Computed values

| compound | space group | system | theory | theoretical smallest direct gap [eV] |
|---|---|---|---|---|
| Al2BNP2 | Cm | - | MS0 | 0.985 |
| SrCaY4O8 | Amm2 | - | WC | 3.121 |
| CSe₂ | P4₂/mnm, No. 136 | at 3 GPa | vdW-DF2 | 1.614 |
| RbPbBi | P6₃mc, No. 186 | on the lattice of RbSnBi | B3PW91 | 0.797 |